Simulation summary

[DD-PBE0 on HSE06 geometries] bixbyite In2O3 [Ia-3], titanium-zinc pair (Ti_In–Zn_In), charge +1, spin 1/2, on the In site with 6 O at a mean 2.19 Å and the In site with 6 O at a mean 2.19 Å, about C1 symmetry, nucleus: Ti with 6 O at 1.88 to 2.16 Å, part of the defect, 5.7 Å from the atom with the most spin (remark: a lower, rearranged state exists): net spin on the atom (in its Voronoi cell) = 0.000 electrons